Calculated properties

diamond cubic Si (space group Fd-3m), Ir on Si's site, charge 0, spin 1/2, about C3v symmetry, nucleus: Ir with 4 Si at 2.31 to 2.34 Å, part of the defect and with the most spin
functional: r2SCAN on HSE06 geometries
spin density integrated over the atom's Voronoi cell: 0.223 electrons

monoclinic HfO2, C_O–C_O, charge -1, spin 1/2, on the O site with 4 Hf at a mean 2.20 Å and the O site with 3 Hf at a mean 2.08 Å, about C1 symmetry, nucleus: Hf with 6 O at 2.07 to 2.27 Å and 1 C at 2.35 Å, 3.7 Å from the atom with the most spin
functional: DD-PBE0 on HSE06 geometries
spin density integrated over the atom's Voronoi cell: 0.051 electrons

4H-SiC (space group P6_3mc), W_Si, 4H polytype, charge 0, spin 1, on the quasi-cubic site of Si, about C3v symmetry, nucleus: Si with 4 C at 1.87 to 1.91 Å, 3.03 Å from the atom with the most spin, mean of 3 alike
functional: HSE06
spin density integrated over the atom's Voronoi cell: 0.022 electrons
s-orbital spin population in the atom's PAW sphere: 0.007 electrons
net p-electron spin within the atom's projector augmented-wave sphere: 0.007 electrons
d-projected spin magnetization within the atom's PAW sphere: 0.003 electrons